DFT results

Co-site Ni (NiCo) (11-fold site) in Co6CaAs4 [#187] (1 out of 18) was studied in r²SCAN, where its mean density of states in a window of roughly ±0.4 eV centred on EF equals 0.655 states/eV per atom. The (110) surface of Pb4SnS5 [I4/m] (6.6 Å film) was studied in r2SCAN+rVV10, where its ionization potential (IP) equals 4.20 eV. Within r²SCAN, a slab model of the (100) surface of Ga2Ru2La2C (approximately 13 Å thick, indexed in the ordered unit cell, with Al on the outermost Ga sites) is found to have an E_vac − EF of 3.67 eV. Within HSE03, a slab model of the (0001) surface of Zn3Au3Ca (approximately 10 Å thick, indexed in the ordered unit cell, with La on the outermost Ca sites) is found to have an E_vac − EF of 3.16 eV.